{"compound": "Ba2AgPd3Zn4", "space_group": "C222", "method": "r2SCAN", "ΘD (elastic) [K]": 163.3}
{"compound": "YCuSe2", "space_group": "P2/m", "method": "PBEsol", "ΘD (elastic) [K]": 272.8}
{"compound": "K2PdS2", "space_group": "Cmc2_1", "method": "PBEsol", "ΘD (elastic) [K]": 237.2}
{"compound": "RbTlIn2Cl4", "space_group": "P2/m", "method": "r2SCAN", "ΘD (elastic) [K]": 127.0}
{"compound": "Zr3MoZn2", "space_group": "Cmmm", "method": "SevenNet-0 (machine-learned potential)", "ΘD (elastic) [K]": 186.9}
{"compound": "GaAlNP", "space_group": "Pmc2_1", "method": "PBEsol", "ΘD (elastic) [K]": 550.3}
{"compound": "Ta2WMo6", "space_group": "C2/m", "method": "PBEsol", "ΘD (elastic) [K]": 404.5}
{"compound": "ordered Cd0.5Hg0.5BeTe2", "space_group": "I-4", "method": "PBEsol", "ΘD (elastic) [K]": 214.3}
{"compound": "NiCuAl", "space_group": "Cmcm", "method": "PBEsol", "ΘD (elastic) [K]": 430.1}
{"compound": "FrLiHgSe2", "space_group": "I-4m2", "method": "PBEsol", "ΘD (elastic) [K]": 159.7}
{"compound": "ordered Ba0.5Ca1.5Ge", "space_group": "Pmc2_1", "method": "PBEsol", "ΘD (elastic) [K]": 239.9}
{"compound": "ordered Mg0.25Hg0.25Zn0.5Te0.75Se0.25", "space_group": "P1", "method": "HSE06", "ΘD (elastic) [K]": 197.9}